First-principles data

transition-state theory on optB88-vdW//r²SCAN+rVV10 predicts that (cyclopentadienyl)tris(dimethylamido)hafnium adsorbed on a full inhibitor layer of 1,2,4-triazole (bound by triazole + OH* → C2H2N3* + H2O; 3.4 per nm²), less one molecule per cell, on non-crystalline SiO2 with 4.1 surface OH groups per square nanometer (A = 1.45 nm², P = 10 Pa) (remark: not checked against measurements; one patch of a glass that a learned potential made; the slab has a lower form; with estimated vibrations) has a log10(equilibrium coverage) of the molecularly adsorbed species at 250 °C, as a fraction of sites and with reactions neglected of -4.7.

transition-state theory on r²SCAN+rVV10 gives bis(ethylcyclopentadienyl)ruthenium adsorbed on a full inhibitor layer of trimethoxy(propyl)silane (bound by Si(nPr)(OMe)3 → SiC5H13O2* + CH2O* + ½ H2; 2.0 per nm²), less one molecule per cell, on clean tungsten (110) surface (A = 1.48 nm², P = 10 Pa) (remark: not checked against measurements; the reference layer relaxed to a lower form; with estimated vibrations) a log10(equilibrium coverage) of the molecularly adsorbed species at 250 °C, as a fraction of sites and with reactions neglected of 0.0.

transition-state theory on ωB97M-V//r²SCAN+rVV10 gives WF6 adsorbed on a-Si3N4 slab terminated by NH2 (4.3 nm⁻²) and NH (4.3 nm⁻²) (A = 1.16 nm², P = 10 Pa) (remark: not checked against measurements; one patch of a glass that a learned potential made; the adsorbed molecule has a nearly broken bond; the slab has a lower form) a log10(equilibrium coverage) of the molecularly adsorbed species at 250 °C, as a fraction of sites and with reactions neglected of -3.3.

transition-state theory on r²SCAN+rVV10 predicts that HfCl4 adsorbed on a full inhibitor layer of ethanethiol (bound by EtSH → C2H5S* + ½ H2; 6.3 per nm²) on clean ruthenium (0001) surface (A = 1.57 nm², P = 10 Pa) (remark: not checked against measurements; with estimated vibrations) has a log10(equilibrium coverage) of the molecularly adsorbed species at 250 °C, as a fraction of sites and with reactions neglected of -9.5.

transition-state theory on HSE06-D3(BJ)//r²SCAN+rVV10 predicts that MoCl5 adsorbed on a full inhibitor layer of isopropanol (bound by iPrOH + OH* → C3H7O* + H2O; 3.6 per nm²), less one molecule per cell, on non-crystalline Al2O3 with 7.2 surface OH groups per square nanometer (A = 1.11 nm², P = 10 Pa) (remark: not checked against measurements; one patch of a glass that a learned potential made; the slab has a lower form; with estimated vibrations) has a log10(equilibrium coverage) of the molecularly adsorbed species at 400 °C, as a fraction of sites and with reactions neglected of -8.5.